First-principles data

amorphous indium gallium zinc oxide with an atomic ratio of In:Ga:Zn = 10:1:1, In atom (bonded to 5 O; to 6 O without the defect; 2.96 Å from the defect) at interstitial H (charge -1; as a hydroxyl; nearest metals In at 2.3 Å, Zn at 2.4 Å, In at 2.5 Å, In at 2.7 Å and In at 2.9 Å) by LAK on r²SCAN geometries (remark: such values missed their lab check, which had only other elements; a learned potential made the glass; it may ionize in a larger cell; metals trap two of the electrons, and in HSE06 such forms are almost never as stable as charge +1; includes a lasting rearrangement of the glass) → ¹¹⁵In NMR quadrupolar coupling parameter C_Q 125 MHz
In-Zn-O in the amorphous phase (In:Zn at. ratio 2:1), In atom (bonded to 5 O and 1 H; to 5 O without the defect; 2.08 Å from the defect) at interstitial H (charge -1; as H on metal; nearest metals In at 1.8 Å, In at 2.1 Å, In at 2.4 Å, Zn at 3.0 Å and Zn at 3.1 Å) by LAK on r²SCAN geometries (remark: such values missed their lab check, which had only other elements; a learned potential made the glass; usually not the lowest form at this charge) → ¹¹⁵In NMR quadrupolar coupling parameter C_Q 365 MHz
In-Zn-O in the amorphous phase (In:Zn at. ratio 5:1), In atom (bonded to 5 O; to 6 O without the defect; 2.21 Å from the defect) at an O vacancy (charge 0; the missing O was bonded to 2 In and 2 Zn; nearest metals In at 1.6 Å, Zn at 1.9 Å, In at 2.2 Å, Zn at 2.7 Å and In at 3.8 Å) by HSE06 on r²SCAN geometries (remark: such values missed their lab check, which had only other elements; a learned potential made the glass; it may ionize in a larger cell; the sign means little, as η is near 1) → ¹¹⁵In NMR quadrupolar coupling parameter C_Q 229 MHz
amorphous In2O3, In atom (bonded to 6 O at 2.03 to 2.60 Å), defect-free, quenched sample 5 by LAK on r²SCAN geometries (remark: such values missed their lab check, which had only other elements; a learned potential made the glass) → ¹¹⁵In NMR quadrupolar coupling parameter C_Q -344 MHz
amorphous indium gallium zinc oxide with an atomic ratio of In:Ga:Zn = 3:2:1, In atom (bonded to 5 O and 1 H; to 6 O without the defect; 2.20 Å from the defect) at an O vacancy holding one H (charge -1; as H on metal; the missing O was bonded to 2 In, 1 Ga and 1 Zn; nearest metals Zn at 1.8 Å, Ga at 2.0 Å, In at 2.2 Å, In at 2.6 Å and In at 3.3 Å) by r²SCAN (remark: such values missed their lab check, which had only other elements; a learned potential made the glass; it may ionize in a larger cell; metals trap two of the electrons, and in HSE06 such forms are almost never as stable as charge +1; includes a lasting rearrangement of the glass) → ¹¹⁵In NMR quadrupolar coupling parameter C_Q 247 MHz, electric field gradient asymmetry parameter 0.13
amorphous indium gallium zinc oxide with an atomic ratio of In:Ga:Zn = 4:1:1, In atom (bonded to 4 O and 1 H; to 5 O without the defect; 2.12 Å from the defect) at an O vacancy holding one H (charge +1; as H on metal; the missing O was bonded to 3 In; nearest metals In at 2.1 Å, In at 2.2 Å, In at 2.2 Å, In at 3.0 Å and In at 3.5 Å) by LAK on r²SCAN geometries (remark: such values missed their lab check, which had only other elements; a learned potential made the glass) → ¹¹⁵In NMR quadrupolar coupling parameter C_Q 390 MHz
amorphous indium gallium zinc oxide with an atomic ratio of In:Ga:Zn = 2:1:3, In atom (bonded to 6 O; 3.72 Å from the defect) at an O vacancy (charge +2; the missing O was bonded to 2 In and 2 Zn; nearest metals Zn at 1.8 Å, In at 2.6 Å, Zn at 2.6 Å, In at 2.7 Å and In at 3.4 Å) by HSE06 on r²SCAN geometries (remark: such values missed their lab check, which had only other elements; a learned potential made the glass; includes a lasting rearrangement of the glass) → ¹¹⁵In NMR quadrupolar coupling parameter C_Q -263 MHz
In-Ga-O in the amorphous phase (In:Ga at. ratio 1:2), In atom (bonded to 5 O at 2.09 to 2.22 Å), pristine, quenched model 8 by r²SCAN with semicore states (remark: such values missed their lab check, which had only other elements; a learned potential made the glass) → ¹¹⁵In NMR quadrupolar coupling parameter C_Q -212 MHz
In-Ga-O in the amorphous phase (In:Ga at. ratio 2:1), In atom (bonded to 6 O; 2.59 Å from the defect) at an O vacancy holding two H (charge +2; as one H on metal and a hydroxyl; the missing O was bonded to 4 In; nearest metals In at 2.1 Å, In at 2.2 Å, In at 2.5 Å, In at 2.6 Å and Ga at 3.6 Å) by LAK on r²SCAN geometries (remark: such values missed their lab check, which had only other elements; a learned potential made the glass) → ¹¹⁵In NMR quadrupolar coupling parameter C_Q -242 MHz
In-Ga-O in the amorphous phase (In:Ga at. ratio 1:1), In atom (bonded to 7 O; to 6 O without the defect; 3.15 Å from the defect) at an O vacancy with one H 3.0 Å away (charge +1; as H on metal; the missing O was bonded to 2 In and 2 Ga; the metals nearest to the vacant site are In at 2.2 Å, Ga at 2.4 Å, Ga at 2.4 Å, In at 2.8 Å and Ga at 3.4 Å) by r²SCAN (remark: such values missed their lab check, which had only other elements; a learned potential made the glass) → ¹¹⁵In NMR quadrupolar coupling parameter C_Q -229 MHz, electric field gradient asymmetry parameter 0.54
amorphous In-Ga oxide (In:Ga = 3:1), In atom (bonded to 6 O; 3.60 Å from the defect) at an O vacancy with one H 2.3 Å away (charge -1; as H on metal; the missing O was bonded to 4 In; the metals nearest to the vacant site are Ga at 1.6 Å, In at 2.2 Å, In at 2.3 Å, In at 2.6 Å and In at 3.7 Å) by LAK on r²SCAN geometries (remark: such values missed their lab check, which had only other elements; a learned potential made the glass; it may ionize in a larger cell; metals trap two of the electrons, and in HSE06 such forms are almost never as stable as charge +1) → ¹¹⁵In NMR quadrupolar coupling parameter C_Q 206 MHz
amorphous In-Ga-Zn oxide (In:Ga:Zn = 3:1:1), In atom (bonded to 5 O and 1 H; to 5 O without the defect; 2.26 Å from the defect) at interstitial H (charge -1; as H on metal; nearest metals Zn at 1.6 Å, In at 2.3 Å, In at 2.6 Å, Zn at 3.7 Å and Ga at 3.7 Å) by r²SCAN (remark: such values missed their lab check, which had only other elements; a learned potential made the glass; usually not the lowest form at this charge; includes a lasting rearrangement of the glass) → ¹¹⁵In NMR quadrupolar coupling parameter C_Q -304 MHz, electric field gradient asymmetry parameter 0.58
non-crystalline InGaZnO4 formed by cooling at 3 kelvin per picosecond, In atom (bonded to 5 O at 2.09 to 2.21 Å), pristine, quenched model 6 by LAK on r²SCAN geometries (remark: such values missed their lab check, which had only other elements; a learned potential made the glass) → ¹¹⁵In NMR quadrupolar coupling parameter C_Q -243 MHz
In-Ga-O in the amorphous phase (In:Ga at. ratio 1:5), In atom (bonded to 6 O; 2.61 Å from the defect) at interstitial H (charge +1; as a hydroxyl; nearest metals Ga at 2.3 Å, In at 2.6 Å, Ga at 2.7 Å, In at 2.9 Å and In at 2.9 Å) by HSE06 on r²SCAN geometries (remark: such values missed their lab check, which had only other elements; a learned potential made the glass) → ¹¹⁵In NMR quadrupolar coupling parameter C_Q -164 MHz
amorphous indium gallium zinc oxide with an atomic ratio of In:Ga:Zn = 2:1:2, In atom (bonded to 5 O at 2.03 to 2.53 Å), pristine, quenched model 7 by r²SCAN with semicore states (remark: such values missed their lab check, which had only other elements; a learned potential made the glass) → ¹¹⁵In NMR quadrupolar coupling parameter C_Q -209 MHz
amorphous indium gallium zinc oxide with an atomic ratio of In:Ga:Zn = 5:1:6, In atom (bonded to 5 O; 3.93 Å from the defect) at an O vacancy (charge +2; the missing O was bonded to 1 In, 1 Ga and 2 Zn; nearest metals Zn at 1.9 Å, Zn at 2.2 Å, Ga at 2.4 Å, In at 2.6 Å and Zn at 3.1 Å) by HSE06 on r²SCAN geometries (remark: such values missed their lab check, which had only other elements; a learned potential made the glass) → ¹¹⁵In NMR quadrupolar coupling parameter C_Q -299 MHz
amorphous indium gallium zinc oxide with an atomic ratio of In:Ga:Zn = 2:1:1, In atom (bonded to 5 O; 2.80 Å from the defect) at an O vacancy with one H 2.1 Å away (charge -1; as H on metal; the missing O was bonded to 2 In and 1 Ga; the metals nearest to the vacant site are Ga at 1.5 Å, In at 1.7 Å, In at 2.3 Å, Ga at 3.8 Å and In at 3.9 Å) by HSE06 on r²SCAN geometries (remark: such values missed their lab check, which had only other elements; a learned potential made the glass; metals trap two of the electrons, and in HSE06 such forms are almost never as stable as charge +1) → ¹¹⁵In NMR quadrupolar coupling parameter C_Q -366 MHz
In-Zn-O in the amorphous phase (In:Zn at. ratio 1:1), In atom (bonded to 6 O at 2.09 to 2.48 Å), pristine, quenched model 7 by r²SCAN with semicore states (remark: such values missed their lab check, which had only other elements; a learned potential made the glass) → ¹¹⁵In NMR quadrupolar coupling parameter C_Q 273 MHz
amorphous indium gallium zinc oxide with an atomic ratio of In:Ga:Zn = 1:2:1, In atom (bonded to 5 O at 2.08 to 2.32 Å), pristine, quenched model 5 by r²SCAN with semicore states (remark: such values missed their lab check, which had only other elements; a learned potential made the glass; the sign means little, as η is near 1) → ¹¹⁵In NMR quadrupolar coupling parameter C_Q -216 MHz